Relaxed structures from a DFT study of the reaction NiCp(NO)* → Ni(NO)* + (Cp)* on Si-terminated NiSi2(111) precovered with 7.8 H per nm²

They can include metastable forms and reference structures, such as a clean host or a free molecule. Learned potentials proposed many of the starting structures, and made any amorphous part.

A slab (H9Ni36Si72), relaxed in rev-vdW-DF2 with the first 54 atoms held:
117
Lattice="11.5344 0 0 -5.7672 9.9891 0 0 0 27.5" pbc="T T F"
Si 0 2.22 6
Si 3.845 2.22 6
Si 7.69 2.22 6
Si -1.922 5.55 6
Si 1.922 5.55 6
Si 5.767 5.55 6
Si -3.845 8.879 6
Si 0 8.879 6
Si 3.845 8.879 6
Ni 1.922 1.11 6.785
Ni 5.767 1.11 6.785
Ni 9.612 1.11 6.785
Ni 0 4.44 6.785
Ni 3.845 4.44 6.785
Ni 7.69 4.44 6.785
Ni -1.922 7.769 6.785
Ni 1.922 7.769 6.785
Ni 5.767 7.769 6.785
Si 0 0 7.57
Si 3.845 0 7.57
Si 7.69 0 7.57
Si -1.922 3.33 7.57
Si 1.922 3.33 7.57
Si 5.767 3.33 7.57
Si -3.845 6.659 7.57
Si 0 6.659 7.57
Si 3.845 6.659 7.57
Si 1.922 1.11 9.139
Si 5.767 1.11 9.139
Si 9.612 1.11 9.139
Si 0 4.44 9.139
Si 3.845 4.44 9.139
Si 7.69 4.44 9.139
Si -1.922 7.769 9.139
Si 1.922 7.769 9.139
Si 5.767 7.769 9.139
Ni 0 0 9.924
Ni 3.845 0 9.924
Ni 7.69 0 9.924
Ni -1.922 3.33 9.924
Ni 1.922 3.33 9.924
Ni 5.767 3.33 9.924
Ni -3.845 6.659 9.924
Ni 0 6.659 9.924
Ni 3.845 6.659 9.924
Si 0 2.22 10.709
Si 3.845 2.22 10.709
Si 7.69 2.22 10.709
Si -1.922 5.55 10.709
Si 1.922 5.55 10.709
Si 5.767 5.55 10.709
Si -3.845 8.879 10.709
Si 0 8.879 10.709
Si 3.845 8.879 10.709
Si -1.894 3.302 12.287
Si 1.96 3.312 12.268
Si 5.799 3.319 12.268
Si -3.808 6.645 12.304
Si 0.027 6.641 12.296
Si 3.872 6.644 12.265
Si -5.737 9.975 12.279
Si -1.887 9.969 12.284
Si 1.951 9.971 12.276
Ni 3.888 2.2 13.048
Ni 7.708 2.198 13.039
Ni 1.957 5.522 13.042
Ni 5.787 5.535 13.028
Ni 3.877 8.859 13.022
Ni 0.048 2.208 13.055
Ni -1.882 5.494 13.098
Ni -3.821 8.889 13.09
Ni 0.042 8.872 13.087
Si 1.961 1.114 13.85
Si 5.813 1.096 13.847
Si 9.643 1.086 13.796
Si 3.882 4.418 13.84
Si 7.7 4.409 13.823
Si -1.892 7.743 13.75
Si 1.973 7.75 13.808
Si 5.789 7.753 13.81
Si 0.055 4.411 13.861
Si 0.04 2.184 15.437
Si 3.941 2.196 15.396
Si 7.729 2.192 15.437
Si 2.006 5.545 15.406
Si 5.79 5.561 15.411
Si 3.891 8.854 15.434
Si -3.814 8.865 15.535
Si 0.083 8.855 15.526
Si -1.877 5.485 15.552
Ni 9.655 1.091 16.039
Ni -1.873 7.727 15.982
Ni 7.688 4.397 16.093
Ni 2.003 7.725 16.074
Ni 5.798 7.749 16.08
Ni 1.978 1.131 16.166
Ni 5.827 1.087 16.168
Ni 0.088 4.386 16.181
Ni 3.901 4.39 16.162
Si 2.041 3.347 16.886
Si 9.612 3.269 16.923
Si 5.833 3.377 16.946
Si -3.8 6.634 16.881
Si 0.044 6.668 16.869
Si 3.906 6.657 16.942
Si -1.867 9.892 16.862
Si 2.031 9.936 16.931
Si 5.764 9.95 16.919
H 5.798 1.862 17.642
H 2.017 1.902 17.665
H 0.769 4.026 17.68
H 0.136 0.001 18.416
H -1.869 3.396 18.421
H -3.677 6.725 18.378
H -0.048 6.713 18.369
H -1.894 9.848 18.363
H 1.923 9.918 18.432
